First-principles data

Q: What does TASK give for Ag3PS4 in Pmn2_1?
A: The calculated excess of the least direct gap over the band gap in TASK is 0.00 eV.

Task: estimate the TASK result for KMgAsO4 in R-3.
Answer: calculated excess of the least direct gap over the band gap in TASK 0.00 eV

Q: What does TASK give for AlAs?
A: The calculated excess of the least direct gap over the band gap in TASK is 1.27 eV.

Task: estimate the TASK result for olivine-type LiScSiO4.
Answer: calculated excess of the least direct gap over the band gap in TASK 0.00 eV

Q: What does TASK give for AsO2 in Pnma?
A: The calculated excess of the least direct gap over the band gap in TASK is 0.17 eV.

Task: estimate the TASK result for ScAl2CON in R-3m.
Answer: calculated excess of the least direct gap over the band gap in TASK 0.39 eV

Q: What does TASK give for Ga2GeSe in I-42d?
A: The calculated excess of the least direct gap over the band gap in TASK is 0.00 eV.

Q: What does TASK give for Y4Zr3O12 in P-1?
A: The calculated excess of the least direct gap over the band gap in TASK is 0.15 eV.